Computed values

| crystal | case | method | remark | isotropic ³¹P hyperfine coupling constant [MHz] | anisotropic part of the ³¹P hyperfine tensor, (A∥ − a_iso)/2 [MHz] |
|---|---|---|---|---|---|
| GaP | Mg_Ga–Mg_Ga, charge -1, spin 1/2, about C2v symmetry, nucleus: P with 3 Ga at 2.33 to 2.35 Å and 1 Mg at 2.48 Å, 3.89 Å from the atom with the most spin, mean of 2 alike | r2SCAN on HSE06 geometries | probably depends on the cell's size; the isotropic part lacks core polarization | 52.6 | 31.9 |